DFT results

Q: What does r2SCAN give for GeHg2Se4 (Aem2) (remark: doubtful: it includes the strain energy of another functional's geometry)?
A: The formation enthalpy is -0.20 eV per atom.

Q: What does PET-OMat-S (machine-learned potential) give for Ca2O6PtV (C2/m) (remark: without LO-TO splitting)?
A: The highest optical phonon frequency at Γ is 717 cm^-1.

Task: estimate the SevenNet-0 (machine-learned potential) result for WC-type NNb (+2.25% biaxial strain parallel to (0001)).
Answer: lowest Γ-point phonon frequency excluding acoustic modes (imaginary reported as negative) 474.8 cm^-1

Task: estimate the PBEsol result for AlGaN3Sc (I4mm).
Answer: volume 9.8 Å³ per atom

Q: What does GFN1-xTB (tight binding) give for Rh?
A: The Voigt–Reuss–Hill shear modulus is 88.99 GPa, the polycrystalline Young's modulus (Hill) is 231.6 GPa, the elastic constant C11 is 302.7 GPa, the elastic constant C12 is 139.5 GPa and the elastic constant C44 is 94.30 GPa.
In the lab, it shows a shear modulus of 150 GPa (298 K), a Young's modulus of 370 GPa, a C11 of 413 GPa (fcc, 300 K), a C12 of 194 GPa (single crystal) and a C44 of 184 GPa (single crystal).

Q: What does HSE06@PBE give for an isolated sheet of MoSe2 (ΔL/L0 = +2.4% along the in-plane direction orthogonal to a shortest lattice vector, other dimensions clamped)?
A: The calculated minimum vertical band gap is 1.771 eV.

Q: What does r2SCAN give for AlAs4In4P (Cm)?
A: The length of lattice vector a is 14.02 Å, the lattice parameter b is 4.217 Å, the c-axis length is 10.36 Å, the density ρ is 5.091 g/cm^3, the avg. NN distance rNN is 2.547 Å and the conventional unit-cell parameter β is 119.5 deg.

Q: What does PBE give for Ni4O5Zn (Immm)?
A: The electronic density of states near the Fermi level (within about 0.2 eV) is 0.434 states/eV per atom, the near-EF spin polarization is 4.88 % and the maximum site-projected spin moment is 1.504 μ_B.

Task: estimate the LDA result for anti-CdI2-type OTi2 (P-3m1) (+1% biaxial strain parallel to (0001)).
Answer: electronic density of states near the Fermi level (within about 0.2 eV) 0.357 states/eV per atom, elastic strain energy 2.650 meV/atom and half-trace of the in-plane stress tensor (compression negative) 3.598 GPa

Task: estimate the HSE06@PBE result for Nb2O5 (Cm).
Answer: calculated E_gap 4.54 eV
As measured, Nb2O5 (phase not stated) has a band gap of 3.4 eV (n-type).

Task: estimate the PBEsol result for K3TaNb2O9 (Cmmm) (+1% uniaxial strain along [010]).
Answer: electron band mass 0.39 m_e

Task: estimate the PBEsol result for CrFeCu4Ge2 (R-3m).
Answer: electronic density of states near the Fermi level (within about 0.2 eV) 0.666 states/eV per atom, near-EF spin polarization -31.06 % and maximum site-projected spin moment 3.266 μ_B